Computed values

Task: estimate the r2SCAN meta-GGA result for cubic nickel monoaluminide (Pm-3m) (in shear on (110) along [001], other stresses relaxed) (remark: past the first instability in r2SCAN).
Answer: stiffness of the softest long-wavelength acoustic wave (at 21% shear strain) -2.9 GPa

Q: What does detailed balance with unit sticking on rev-vdW-DF2 give for adsorbed HCp on the (100) surface of CoSi terminated by both cobalt and silicon (remark: this method missed its lab check on binding energies)?
A: The log10 of the desorption rate constant in s⁻¹ (200 °C) is 2.5, the log10 of the desorption rate constant in s⁻¹ (300 °C) is 5.3 and the log10 of the desorption rate constant in s⁻¹ (400 °C) is 7.2.

Q: What does HSE06 on r2SCAN geometries give for an O atom (bonded to 1 In, 2 Ga and 1 Zn; to 1 In and 2 Ga without the defect; 3.53 Å from the defect) at an O vacancy (charge 0; the missing O was bonded to 2 In and 1 Zn; nearest metals In at 1.6 Å, In at 2.3 Å, Ga at 2.8 Å, Zn at 2.9 Å and Ga at 3.4 Å) in amorphous InGaZnO_x (In/Ga/Zn molar ratio 3/2/1) (remark: such values missed their lab check; a learned potential made the glass)?
A: The quadrupole coupling C_Q of ¹⁷O is -2.13 MHz.

Task: estimate the PBE0-D3(BJ)/SMD//B3LYP-D4 result for the aqueous-phase scission of the Si-C linkage by HF in the SiF3-CH3 cluster representing a low-κ SiCOH dielectric (6 further explicit waters, etchant at 1 mol/L, an alternative to the lowest path found, associative path) (remark: this method missed its lab check).
Answer: Gibbs energy barrier at 25 °C (largest rise from the reactants or any minimum reached first) 147.0 kJ/mol

Task: estimate the r2SCAN meta-GGA result for an O atom (bonded to 1 In and 3 Zn; 2.69 Å from the defect) at interstitial H (charge -1; as H on metal; nearest metals Zn at 1.7 Å, In at 1.9 Å, Zn at 2.5 Å, In at 2.9 Å and Zn at 3.2 Å) in amorphous InGaZnO_x (In/Ga/Zn molar ratio 1/1/4) (remark: such values missed their lab check; a learned potential made the glass; usually not the lowest form at this charge).
Answer: quadrupole coupling C_Q of ¹⁷O 3.21 MHz and field-gradient asymmetry η 0.18

Task: estimate the rev-vdW-DF2 result for Cu3 on S-deficient monolayer MoS2 (freestanding, one S vacancy per 16 top S sites) (lowest form found, unreacted with the surface) (remark: the same calculation in r2SCAN+rVV10 missed its lab check).
Answer: energy per atom relative to the bulk metal 1.02 eV and binding energy per atom against free atoms (positive if bound) 2.58 eV

Q: What does BEEF-vdW on rescaled rev-vdW-DF2 geometries give for Ta(110) with one Ta atom 4.6 Å below the surface replaced by W (remark: the same calculation in rev-vdW-DF2 missed its lab check on pure metals)?
A: The substitution energy (W taken from solid W, Ta returned to solid Ta) is -0.20 eV.

Task: estimate the r2SCAN on r2SCAN+rVV10 geometries result for a Pca2_1 ZrO2 (111) slab in vacuum (5 cation layers) (polar axis c, at -1.5% biaxial strain, with 1 × (OH⁻ added on the positive face and H⁺ added on the negative face) per 44 Å² cell) (remark: not checked against measurements).
Answer: surface energy (mean of both faces, relative to the equally strained crystal and free H2O at 0 K) 0.87 J/m², energy relative to the bulk monoclinic (P21/c) phase without strain and free H2O at 0 K 316.5 meV per cation, energy of the equally strained crystal that it was cut from relative to the bulk monoclinic (P21/c) phase without strain 74.2 meV per cation and energy change from the bare film (per pair of charges put on the faces, taking up H2O, negative if favorable) -2.324 eV